Calculated properties

Si dangling bond with two Si and one O back bonds near the Si(001)/Al2O3 interface, 0.6 Å into the Si from interface 1, the upper (001) face of Si against Al2O3, total charge 0, reaction: Si• + HCl → Si-Cl + H by DFT-r2SCAN (remark: one path at one site in one model; the released atom ends up bonded, not free; the products have a lower arrangement; not checked against measurements) -> relative energy of the final state (zero: separated neutral dangling bond and HCl gas molecule) 0.18 eV
O vacancy occupied by two H in amorphous In-Ga-Zn oxide with In:Ga:Zn = 2:1:3, per-site values, averaged by DFT-r2SCAN (remark: a learned potential made the glass; not checked against measurements) -> ΔE‡ of the lowest-barrier H hop among metals, defect charge 0 0.65 eV
one Pd atom on free-standing monolayer 1H-MoSe2 with a vacancy of one Mo and three of its Se neighbours (cut from the upper face) by RPBE on r2SCAN+rVV10 geometries (remark: not checked against measurements; leaving the opening costs more) -> energy barrier for penetration through the sheet from above, measured from the landing site 0.65 eV, energy barrier for penetration through the sheet from below, measured from the landing site 0.00 eV
interstitial F in amorphous InGaZnO4 of low density (5.24 g/cm³), at a site where it rests at charge -1 as a fluoride ion, with F bonded to Ga at 2.18 Å, In at 2.20 Å, In at 2.33 Å, Fermi level at the conduction band minimum, against ½F2 by HSE06 (relaxed in HSE06) (remark: a learned potential made the glass; not checked against measurements; one site in one model) -> defect formation energy E^f[X^q] for q = -1 -2.74 eV